At the HSE06 hybrid DFT level, norbergite-type Al$_{3}$BO$_{6}$ shows a theoretical band gap of 7.57 eV.
At the r2SCAN meta-GGA level, GeSi2O6 in C2/c shows a theoretical band gap of 5.40 eV.
At the HSE06 hybrid DFT level, LiNaSi$_{10}$O$_{21}$ in P$\bar{1}$, triclinic shows a theoretical band gap of 6.19 eV.
According to HSE06 hybrid DFT, Rb$_{3}$Bi$_{2}$P$_{3}$O$_{12}$ in C2/c, monoclinic has a theoretical band gap of 4.74 eV.
At the DD-r2SCANH level, Li2CaMgAl2N4 in P21 shows a theoretical band gap of 5.22 eV.
At the HSE06 hybrid DFT level, Lu$_{4}$CaNaKO$_{8}$ in P2$_{1}$/m, monoclinic shows a theoretical band gap of 5.55 eV.
At the HSE06 hybrid DFT level, Ga$_{3}$InTe$_{4}$ in R3m, rhombohedral shows a theoretical band gap of 0.99 eV.
According to HSEsol, Th$_{3}$LaCN$_{3}$ in Pm$\bar{3}$m, cubic has a theoretical band gap of 0.00 eV.